{"compound": "Hf3Ge2", "space_group": "P4/mbm", "system": "Re substituting for Ge, 1 in 12", "method": "r²SCAN", "energy of substitution [eV]": 2.29}
{"compound": "In3GaAs3Sb", "space_group": "R3m", "system": "Fe substituting for Ga, 1 in 4", "method": "r2SCAN+rVV10", "remark": "doubtful: the moment doesn't fit the electron count, so bands are partly filled on this k-mesh", "net spin magnetisation per cell [μ_B]": 4.63, "maximum local spin moment [μ_B]": 3.479}
{"compound": "Ti3Mo2Zn", "space_group": "P4/mmm", "method": "r²SCAN", "lattice parameter a [angstrom]": 3.207, "unit-cell parameter c [angstrom]": 9.180, "density [g/cm³]": 7.049, "average nearest-neighbor distance [angstrom]": 2.699, "minimum distance between any two atoms [angstrom]": 2.662}
{"compound": "ordered Sn0.125Ge0.75Si0.125", "space_group": "Amm2", "system": "neutral vacancy on the germanium sublattice (site 1 of 4), vs. pure elements, 32 atoms/cell", "method": "vdW-DF2", "remark": "doubtful: it includes the strain energy of another functional's geometry", "energy of formation [eV]": 0.48}
{"compound": "Sr2As (1 0 0) surface", "space_group": "I4/mmm", "system": "film thickness 4.8 Å", "method": "PET-OMat-S (machine-learned potential)", "specific surface energy [J m⁻²]": 0.16}
{"compound": "TaPdZn2", "space_group": "P4/mmm", "method": "PBEsol", "average DOS within approximately ±0.2 eV of the Fermi level [states/eV per atom]": 0.412, "mean magnitude of the group velocity on the Fermi surface [10⁵ m/s]": 5.594, "Hill shear modulus [GPa]": 52.65, "E_VRH [GPa]": 143.1, "C11 [GPa]": 249.4, "C12 [GPa]": 116.7}
{"compound": "ordered LiHf0.25Ti0.75RhPb", "space_group": "P-43m", "method": "LAK", "theoretical energy gap [eV]": 1.12}
{"compound": "YScCSe (11-20) surface", "space_group": "P63mc", "system": "film thickness 9.0 Å", "method": "SOGGA", "remark": "doubtful: it includes the strain energy of another functional's geometry", "specific surface energy [J m⁻²]": 1.50}
{"compound": "ordered HfTaS0.5Se3.5", "space_group": "P3m1", "system": "neutral tantalum interstitial, vs. pure elements, 36 atoms/cell", "method": "rVV10", "energy of formation [eV]": 1.18}
{"compound": "Ta2NbMo5 (1 0 0) surface", "space_group": "I4/mmm", "system": "film thickness 11.2 Å", "method": "r2SCAN+SOC", "average DOS within approximately ±0.2 eV of the Fermi level [states/eV per atom]": 0.708}
{"compound": "CeRuSi3 (1 0 0) surface", "space_group": "I4mm", "system": "film thickness 6.2 Å", "method": "PBEsol", "average DOS within approximately ±0.2 eV of the Fermi level [states/eV per atom]": 1.700}
{"compound": "Mg3Zn3S4Se2", "space_group": "Cm", "system": "antimony dopant on a selenium site (next to 2 Mg and 2 Zn), 1 in every 6 substituted", "method": "PBEsol", "theoretical energy of the lowest unoccupied state relative to the highest occupied state [eV]": 0.174}
{"compound": "AgInSe2O8", "space_group": "C2/m", "system": "F substituting for O (site 2 of 3), 1 in 32", "method": "RS-DDH", "remark": "doubtful", "theoretical widest gap in the density of states around EF [eV]": 2.866}
{"compound": "NbMoSeTe3", "space_group": "P3m1", "method": "r2SCAN+rVV10", "spin polarization near the Fermi level [%]": -20.68, "maximum local spin moment [μ_B]": 0.577}
{"compound": "W7Ni6 (10-11) surface", "space_group": "R-3m", "system": "film thickness 12.2 Å", "method": "PBEsol", "average DOS within approximately ±0.2 eV of the Fermi level [states/eV per atom]": 1.006}
{"compound": "BaCuSn", "space_group": "C2/m", "system": "(110) surface, 8.3 Å film", "method": "r²SCAN", "work function [eV]": 3.89}
{"compound": "Mg4PdAu2", "space_group": "R-3m", "method": "LDA", "remark": "doubtful: it includes the strain energy of another functional's geometry", "E_form [eV atom⁻¹]": -0.63}
{"compound": "NpSi", "space_group": "Cmcm", "system": "(001) surface, 17.0 Å film", "method": "r2SCAN+SOC", "average DOS within approximately ±0.2 eV of the Fermi level [states/eV per atom]": 1.948}
{"compound": "Au2Bi3", "space_group": "P63/mmc", "system": "silver dopant on a gold site, 1 in every 12 substituted", "method": "r²SCAN", "average DOS within approximately ±0.4 eV of the Fermi level [states/eV per atom]": 0.376}
{"compound": "Nb3Si2", "space_group": "P4/mbm", "method": "r2SCAN-L", "average DOS within approximately ±0.4 eV of the Fermi level [states/eV per atom]": 0.577}
{"compound": "LaIrIn4", "space_group": "Pmma", "method": "SOGGA", "remark": "doubtful: it includes the strain energy of another functional's geometry", "E_form [eV atom⁻¹]": -0.44}
{"compound": "TaNbMoMn", "space_group": "P4mm", "method": "HISS", "average DOS within approximately ±0.2 eV of the Fermi level [states/eV per atom]": 0.626, "mean magnitude of the group velocity on the Fermi surface [10⁵ m/s]": 5.027}
{"compound": "AuSn4", "space_group": "I41/a", "system": "(110) surface, 8.8 Å film", "method": "optB86b-vdW", "average DOS within approximately ±0.2 eV of the Fermi level [states/eV per atom]": 0.455}
{"compound": "BPSe4", "space_group": "I-4", "system": "neutral phosphorus interstitial, vs. pure elements, 30 atoms/cell", "method": "r²SCAN", "energy of formation [eV]": 2.04}